Computed values

MgSc2Zr in P4/mmm was studied in DFT-r2SCAN, where its density of states within about 0.2 eV of the Fermi level equals 0.977 states/eV per atom and its mean Fermi velocity equals 2.463 10⁵ m/s.
Within DFT-r2SCAN, CaRhO3 in Cmcm is found to have a density of states within about 0.2 eV of the Fermi level of 0.273 states/eV per atom, a spin polarisation near the Fermi level of -99.11 % and a largest spin moment on one atom of 0.583 μB.
Ca2LiAuIn4 in Amm2 (on the lattice of Sr2LiAuIn4) was studied in DFT-r2SCAN, where its density of states within about 0.2 eV of the Fermi level equals 0.357 states/eV per atom.
Within DFT (LDA), TaGeSb in P4/nmm is found to have a density of states within about 0.2 eV of the Fermi level of 0.315 states/eV per atom.